## tungsten vacancy near the interface of amorphous HfO2 on monolayer WSe2, z = 3.2 Å into the ML WSe2 from interface 2, site with 6 Se nearest neighbours
HSE06+D3(BJ) results
remark: one site in one model; the carrier is trapped on other atoms nearby; not converged with the cell's size; this method missed its lab check
vertical transition level εv(-3 → -4) above the monolayer WSe2 valence band maximum: 1.78 eV
Franck-Condon relaxation energy in charge state -4 after the vertical transition from -3: 0.41 eV
vertical transition level εv(-4 → -3) above the monolayer WSe2 valence band maximum: 1.31 eV
Franck-Condon relaxation energy in charge state -3 after the vertical transition from -4: 0.06 eV
1D configuration coordinate offset ΔQ, charge states -3/-4: 3.2 amu^½ Å